Simulation summary

InGaZnO4 with an amorphous structure, Ga atom (bonded to 4 O at 1.82 to 1.84 Å), non-defective cell, melt-quench realization 7 by r2SCAN with semicore states (remark: such values missed their lab check; a learned potential made the glass) -> ⁷¹Ga quadrupolar coupling constant C_Q -5.6 MHz
Cu (Fm-3m), N-N pair (interstitial N), 108-site supercell, 2.74 Å apart, sharing 2 host neighbours, each N beside 6 Cu by PBEsol on rescaled r2SCAN geometries (remark: not checked against measurements) -> binding energy E_b (positive values indicate an attractive interaction) -0.277 eV
In2O3 with an amorphous structure, In atom (bonded to 5 O; 3.99 Å from the defect) at interstitial H (charge +1; as a hydroxyl; nearest metals In at 2.5 Å, In at 2.5 Å, In at 2.7 Å, In at 2.8 Å and In at 2.9 Å) by LAK on r2SCAN geometries (remark: such values missed their lab check, which had only other elements; a learned potential made the glass) -> nuclear quadrupole interaction constant C_Q(¹¹⁵In) -105 MHz
structural model 2 of SiO2 on (001)-oriented Si, Si atom (bonded to 3 O at 1.62 to 1.66 Å and 1 Si at 2.53 Å; 1.3 Å from the defect's centre; 2.2 Å into the amorphous SiO2 from the interface) at an O vacancy (charge 0; 2.5 Å into the amorphous SiO2 from the interface) in a stack by PBEsol ΔSCF on HSE06 geometries (remark: atoms' shifts narrowly missed their lab check; one small model of the interface; the frozen core made Si's shifts 12% too large in test molecules) -> Si 2p core-level shift relative to the same atom in the defect-free structure -0.52 eV, contribution of initial-state effects to the silicon 2p XPS shift compared with the same atom without the defect 0.00 eV, Si 2p ΔBE, final-state part (with defect minus without, same atom) -0.52 eV
copper dialuminide (CuAl2) (I4/mcm), interstitial phosphorus (P_i), lowest-energy site, P coordinated by 4 Al, relative to gas-phase P2 by DFT (r2SCAN) (remark: not checked against measurements) -> solution energy E_sol excluding zero-point energy 0.12 eV, ZPE-corrected solution energy 0.15 eV
zinc-blende SiGe (F-43m), Ni on Si's site, an ordered alloy, net spin 2 μB at charge 0 and 1 μB at charge -1 by HISS (remark: the same atoms are lower as another defect; the spin is unsure; other motions may carry the capture; such barriers missed their lab check, and real ones can be far lower) -> activation barrier for capture of an electron at charge 0, Marcus model 0.98 eV
α-quartz silicon(IV) oxide (P3_221), oxygen divacancy (V_O–V_O), charge +1, spin 1/2, about C1 symmetry, nucleus: O with 2 Si at 1.61 to 1.64 Å, 3.35 Å from the atom with the most spin by r2SCAN on HSE06 geometries (remark: this charge is never the stable one) -> nuclear quadrupole coupling constant of ¹⁷O -4.85 MHz, atomic spin population (Voronoi partitioning) 0.029 electrons
hexagonal La2O3 (P-3m1), Y on La's site, net spin 0 μB at charge 0 and 1 μB at charge -1 by HISS (remark: the host also self-traps holes; such values missed their lab check) -> FWHM at 0 K of the luminescence from hole capture by a centre of charge -1 0.48 eV
tailed-C7 adsorbed on Rh(211), tailed-C7: a ring of six bare carbon atoms with a seventh on it by rev-vdW-DF2 (remark: this method missed its lab check) -> reaction energy of formation from gaseous CH4 and gaseous H2 11.41 eV
(-111)-oriented monoclinic HfO2 after surface hydroxylation (2.3 × 10¹⁴ terminal and 2.3 × 10¹⁴ bridging OH groups/cm²), C atom (bonded to H and 2 C; one of 2 alike) of intact adsorbed thiophene, adsorbate coverage of 0.76 per nm² by HSE06 ΔSCF on r2SCAN+rVV10 geometries (remark: its lab check passed, but had no case like this) -> C 1s binding energy (referenced to the vacuum level of the adsorbate-free surface, calibrated to one measured line) 290.02 eV
gas-phase reaction BH2N(C(CH3)(NCH3))(CH3) → CH3NC(CH3)NCH2 + BH3 by RPBE//PBE0-D3(BJ) (remark: not checked against measurements) -> reaction enthalpy Δ_rH at T = 298 K 242.4 kJ/mol
dissociation of an adsorbed C6 chain into CCCCC* and C* on the Mo(321) surface, chain-C6: a chain of bare carbon atoms by rev-vdW-DF2 (remark: this method missed its lab check) -> energy barrier for the surface reaction from the adsorbed initial state 1.11 eV